Calculated properties

ilmenite CdO3Sn was studied in DD-r²SCANH with spin-orbit coupling, where its DD-r2SCANH minimum direct gap minus fundamental gap equals 0.07 eV.
Within DD-r²SCANH with spin-orbit coupling, GaPSZn (space group R3m, #160) is found to have a DD-r2SCANH minimum direct gap minus fundamental gap of 0.22 eV.
Within DD-r²SCANH with spin-orbit coupling, GeO8Ti3 (space group I-42m, #121) is found to have a DD-r2SCANH minimum direct gap minus fundamental gap of 0.06 eV.
chalcopyrite CuGaS2 was studied in DD-r²SCANH with spin-orbit coupling, where its DD-r2SCANH minimum direct gap minus fundamental gap equals 0.00 eV.